Simulation summary

According to HSE03, Fe₇Pb [I4/mmm] has a net moment of 2.46 μB/atom.